First-principles data

r²SCAN run on MgGaRhO₄ (magnesium gallium rhodium oxide) [P4₁22] finished: V_zz at the Mg nucleus = 0.42 ×10²¹ V/m², η of the EFG at Mg = 0.37, modulus of the magnesium nuclear quadrupole coupling e²Qq/h = 2.04 MHz, highest nuclear quadrupole resonance frequency of magnesium = 0.598 MHz, V_zz at the Ga nucleus = -2.53 ×10²¹ V/m², η of the EFG at Ga = 0.84
r2SCAN+U+rVV10 run on C₂₀H₂₈CoNa₂O₂₆ [P1̄] finished: E_f = -0.93 eV per atom